Calculated properties

DFT-PBEsol predicts that ordered K0.25Na0.75I (Cmmm) has a shear modulus (Hill average) of 8.10 GPa, a Young's modulus (Hill average) of 20.76 GPa, a Poisson's ratio (Hill average) of 0.282, a longitudinal speed of sound in a polycrystal of 2.714 km/s and a transverse speed of sound in a polycrystal of 1.496 km/s.

PET-OMat-S (machine-learned potential) predicts that CoRhAs2 (P2_1/m) has a shear modulus (Hill average) of 66.00 GPa, a Young's modulus (Hill average) of 173.3 GPa, a Poisson's ratio (Hill average) of 0.313, a longitudinal speed of sound in a polycrystal of 5.252 km/s, a transverse speed of sound in a polycrystal of 2.741 km/s and an elastic Debye temperature of 372.5 K.

PET-MAD-S 1.6 (machine-learned potential) predicts that Ga6N3As2Sb (Cm) has a shear modulus (Hill average) of 50.47 GPa, a Young's modulus (Hill average) of 128.6 GPa, a Poisson's ratio (Hill average) of 0.274, a longitudinal speed of sound in a polycrystal of 5.250 km/s, a transverse speed of sound in a polycrystal of 2.928 km/s and an elastic Debye temperature of 375.9 K.

PET-OMat-S (machine-learned potential) predicts that Mg4N2Se (Cmcm) has a shear modulus (Hill average) of 51.51 GPa, a Young's modulus (Hill average) of 129.3 GPa, a Poisson's ratio (Hill average) of 0.255, a longitudinal speed of sound in a polycrystal of 6.801 km/s, a transverse speed of sound in a polycrystal of 3.901 km/s and an elastic Debye temperature of 531.4 K.

BEEF-vdW gives Li2PdBr6 (R-3) a shear modulus (Hill average) of 6.30 GPa, a Young's modulus (Hill average) of 16.28 GPa, an elastic constant C11 of 35.52 GPa, an elastic constant C12 of 9.45 GPa and an elastic constant C13 of 5.05 GPa.

PET-OMat-S (machine-learned potential) predicts that Fe7Co (Pmmm) has a shear modulus (Hill average) of 85.51 GPa, a Young's modulus (Hill average) of 213.3 GPa, a Poisson's ratio (Hill average) of 0.247, a longitudinal speed of sound in a polycrystal of 5.596 km/s, a transverse speed of sound in a polycrystal of 3.242 km/s and an elastic Debye temperature of 474.9 K.

SevenNet-0 (machine-learned potential) gives La4GeTeSe2 (I4/mmm) a shear modulus (Hill average) of 18.40 GPa, a Young's modulus (Hill average) of 50.03 GPa, an elastic constant C11 of 123.6 GPa, an elastic constant C12 of 24.03 GPa, an elastic constant C13 of 26.41 GPa and an elastic constant C33 of 133.0 GPa.

SevenNet-0 (machine-learned potential) predicts that copper aluminum ditelluride (Pmn2_1) has a shear modulus (Hill average) of 15.61 GPa, a Young's modulus (Hill average) of 42.27 GPa, a Poisson's ratio (Hill average) of 0.354, a longitudinal speed of sound in a polycrystal of 3.676 km/s, a transverse speed of sound in a polycrystal of 1.749 km/s and an elastic Debye temperature of 192.6 K. Experiment gives CuAlTe2 (chalcopyrite, I-42d) a Debye temperature of 303 K.

EAM (force field) predicts that Mo3Pt5 (Pmm2) has a shear modulus (Hill average) of 37.27 GPa, a Young's modulus (Hill average) of 105.5 GPa, a Poisson's ratio (Hill average) of 0.416, a longitudinal speed of sound in a polycrystal of 3.895 km/s, a transverse speed of sound in a polycrystal of 1.478 km/s and an elastic Debye temperature of 200.8 K.

PET-OMat-S (machine-learned potential) gives Fe2Co3In (C2/m) a shear modulus (Hill average) of 47.92 GPa, a Young's modulus (Hill average) of 129.8 GPa, a Poisson's ratio (Hill average) of 0.354, a longitudinal speed of sound in a polycrystal of 4.935 km/s, a transverse speed of sound in a polycrystal of 2.344 km/s and an elastic Debye temperature of 335.6 K.

DFT (r2SCAN) gives SrMg4Ag5 (P4/mmm) a shear modulus (Hill average) of 22.06 GPa, a Young's modulus (Hill average) of 58.56 GPa, an elastic constant C11 of 65.26 GPa, an elastic constant C12 of 49.78 GPa, an elastic constant C13 of 47.45 GPa and an elastic constant C33 of 95.63 GPa.

DFT-PBEsol predicts that La2ZnPtO6 (R-3) has a shear modulus (Hill average) of 52.50 GPa, a Young's modulus (Hill average) of 142.8 GPa, an energy relative to the P21/c structure of 14.83 meV/atom, a Poisson's ratio (Hill average) of 0.360 and a longitudinal speed of sound in a polycrystal of 5.305 km/s.